Mg2SnGeP4 (space group I-4) by r2SCAN -> lowest optical phonon frequency at Γ (imaginary shown as negative) 101.4 cm-1, mean phonon thermal conductivity κph at a temperature of 300 K 18.18 W m⁻¹ K⁻¹, 300 K lattice thermal conductivity (LTC) transverse to the c axis 17.56 W m⁻¹ K⁻¹, phonon thermal conductivity along the c-axis at room temperature 19.44 W m⁻¹ K⁻¹, directionally averaged lattice thermal conductivity at room temperature without isotope scattering 19.21 W m⁻¹ K⁻¹
Al2NiS4 (space group #12) by rVV10 -> cell volume per atom 19.8 A^3/atom
InAlPSb (space group R3m), +2.4% uniaxial strain along [1-100], other dimensions held by MACE-MPA-0 (machine-learned potential) -> E_strained − E_unstrained 4.302 meV per atom, uniaxial stress σ (positive in tension) 2.033 GPa
orthorhombic perovskite InLaO3 by AM05 -> calculated direct band gap 2.879 eV
CClF3 (space group #36), at 8 GPa by MACE-MPA-0+D3(BJ) (machine-learned potential) -> lowest optical phonon frequency at Γ (imaginary shown as negative) 80.99 cm-1
L12 Rh3Ta, -3.6% uniaxial strain along [110] by HSE06 (remark: without LO-TO splitting) -> maximum zone-center phonon frequency (no LO-TO splitting) 284 cm-1
LiThNTe (space group R-3m) by PET-MAD-S 1.6 (machine-learned potential) -> G_VRH 35.84 GPa, isotropic Young's modulus in the Voigt–Reuss–Hill (VRH) scheme 90.13 GPa, stiffness matrix element C11 114.3 GPa, stiffness matrix element C12 46.33 GPa, stiffness matrix element C13 32.80 GPa, stiffness matrix element C33 106.3 GPa
Au3Ta (space group #123) by PET-OMat-S (machine-learned potential) -> cell volume per atom 17.9 A^3/atom